Simulation summary

- barium calcium silicide (BaCaSi) (space group Pnma), (010) surface, 7.5 Å thick: DFT-PBEsol (remark: doubtful: the gap is so narrow that the bands may be crossed or inverted) calculated minimum direct band gap 0.092 eV
- lanthanum yttrium scandium oxide (LaY2ScO6) (space group Cm): r2SCAN+D3(BJ) calculated minimum direct band gap 4.270 eV
- SrAuP (space group P-6m2), (11-20) surface, 8.6 Å film: DFT-PBEsol calculated minimum direct band gap 0.391 eV
- Ag2GeSSe2 (100) surface (space group Cmc21), 12.1 Å thick: hybrid DFT (HSE06) calculated minimum direct band gap 1.708 eV
- Rb5H3Cl2 (010) surface (space group C2/m), 4.3 Å thick: HSE12s (remark: doubtful: the cells may differ in a second way, such as a distortion that only some of them made, so their differences needn't come from the stated change) calculated minimum direct band gap 3.715 eV
- KRhF6, (11-20) film, about 8 Å thick, with Br for the outermost F: DFT-PBEsol (remark: doubtful: a missing or small moment may come from starting with too little spin, or none) calculated minimum direct band gap 0.372 eV
- ordered CuIn0.5Al0.5Se2 (space group I-42m): DFT-PBEsol (remark: doubtful: the gap is so narrow that the bands may be crossed or inverted) calculated minimum direct band gap 0.056 eV
- ordered Mg0.2Cd0.4Zn0.4S (010) surface (space group Cm), 3.9 Å thick: DFT (r2SCAN) calculated minimum direct band gap 3.068 eV